Calculated properties

When Sb substituting for Sn (site 2 of 3) in Sn3Ge4Si3 (Imm2) (1 in 9) is calculated with PBEsol, the substitution energy is 0.69 eV. We ran HSE06 on the (010) surface of Zr5NbC6 (C2/m) (9.8 Å film) (remark: doubtful: it includes the strain energy of another functional's geometry) and found that its surface energy is 3.39 J/m2. When the neutral point defect Ti_Mo (8-fold site) in Mo2TaTi (P4mm) (32-atom cell) is calculated with r2SCAN, the density of states within about 0.4 eV of the Fermi level is 1.034 states/eV per atom. We ran r2SCAN on the point defect B_C (next to 3 Ta and 3 V) in C2HfTaV (R3m) (1 in 14) and found that its substitution energy is 0.57 eV. When a sheet of TiSn4S5Se5 (Cm) (2 layers) is calculated with r2SCAN+D3(BJ), the cleavage energy is 0.32 J/m2. When AuCuS4 (P2/c) is calculated with HSE06, the formation energy is -0.05 eV/atom. When the neutral point defect V_Sc in P2ScZr (R-3m) (52-atom cell) is calculated with r2SCAN, the density of states within about 0.4 eV of the Fermi level is 0.308 states/eV per atom. We ran HSE06 on AlFe2Ti3 (P4/mmm) (remark: doubtful: it includes the strain energy of another functional's geometry) and found that its formation energy is -0.06 eV/atom. When Sr3Al3Ge2NbO14 (P321) is calculated with LDA, the formation energy is -3.05 eV/atom. We ran MS0 on the neutral point defect Cu_i in FHK2 (R-3m) (52-atom cell) and found that its theoretical widest gap near the Fermi level is 3.101 eV and its theoretical gap between filled and empty levels is 0.000 eV. We ran HSE06 on a (101)-oriented Nb4Sn3 surface (I4/mmm) (3.5 Å film) and found that its work function is 3.69 eV. When RbReO4 (I41/a) is calculated with r2SCAN, the volume is 18.8 Å³/atom.